formula & space group & experiment & functional & incompressibility [GPa] \\
\hline
wurtz-stannite Cu$_{2}$CdSiS$_{4}$ & - & - & r2SCAN+rVV10 & 84 \\
ScMoO$_{3}$ & R3c & - & r2SCAN+U & 196 \\
Sr5Ga6O14 & Cmc21 & - & r2SCAN & 89 \\
Ru$_{2}$ZnSn & P4/mmm & - & r2SCAN+rVV10 & 208 \\
Cs$_{3}$Cu$_{6}$Ti$_{2}$ReTe$_{4}$Se$_{8}$ & P1 & - & r2SCAN & 18 \\
HfCu$_{4}$Al$_{8}$ & I4/mmm & - & r2SCAN & 126 \\
titanium dioxide & Pmmm & TiO2 (phase not stated): bulk modulus 214 GPa (adiabatic) & r2SCAN & 175 \\
BaReO4 & Cmcm & - & r2SCAN & 131 \\
KPb$_{5}$ScO$_{12}$ & Cm & - & r2SCAN+rVV10 & 68 \\
RaPd$_{2}$Sn & Pmmn & - & r2SCAN & 52 \\
Ag$_{2}$MgO$_{4}$ & I4$_{1}$/amd & - & r2SCAN & 76 \\
NaLiCd$_{2}$Al$_{2}$F$_{12}$ & P312 & - & r2SCAN+rVV10 & 86 \\
Ti$_{17}$O$_{32}$ & Imm2 & - & r2SCAN & 180 \\
Pt9Au6B2 & P31m & - & r2SCAN & 207 \\
Tl2S3 & R-3m & - & r2SCAN+rVV10 & 41 \\
NiRh$_{4}$Ga$_{3}$ & Pmmm & - & r2SCAN & 216 \\
MgPtMoO$_{6}$ & P$\bar{4}$2$_{1}$m & - & r2SCAN & 193 \\
Nb$_{16}$InPbSi$_{6}$C$_{8}$ & P$\bar{6}$m2 & - & r2SCAN & 197 \\
BaZrO3 & Imma & - & r2SCAN & 155 \\
Ag$_{10}$Te & Cmcm & - & r2SCAN+rVV10 & 93 \\
Al$_{32}$AsP$_{31}$ & Pm & - & r2SCAN & 88 \\
Rb$_{2}$Zn$_{2}$ThSe$_{3}$S$_{2}$ & Cmcm & - & r2SCAN & 26 \\
Sr2HgTeO6 & P21/c & - & r2SCAN & 96 \\
CuTcO$_{4}$ & I4$_{1}$/a & - & r2SCAN & 37 \\
AgMn$_{4}$Se$_{8}$ & F$\bar{4}$3m & - & r2SCAN & 49 \\
CoAu$_{3}$Sb$_{8}$ & R$\bar{3}$ & - & r2SCAN & 88 \\
LaZr$_{35}$ & P6/mmm & - & r2SCAN & 94 \\
holmium oxyfluoride & Pnma & - & r2SCAN & 150 \\
Gd$_{2}$LuYSi$_{2}$O$_{10}$ & P$\bar{1}$ & - & r2SCAN & 145 \\
SrCaBi2 & P-6m2 & - & r2SCAN+rVV10 & 35 \\
K2Ta3Se6 & P-62m & - & r2SCAN & 53 \\
MnPdTeO$_{6}$ & P312 & - & r2SCAN+U & 148 \\